First-principles data

- ilmenite-type MgSnO3 (space group R-3), (11-20) surface, 5.2 Å film: PBE+D3 electron affinity 4.77 eV
- ordered Ge₀.₅Si₀.₅CrTe₃ (space group R3), two-dimensional (2D) nanosheet, 2 layers: vdW-DF electron affinity 4.49 eV
- ordered AlSe₀.₅S₀.₅, two-dimensional (2D) nanosheet: DFT (LDA) electron affinity 4.27 eV
- SnPbS₂ (space group P4/mmm), (110) face, 5.9 Å film: DFT (LDA) electron affinity 3.25 eV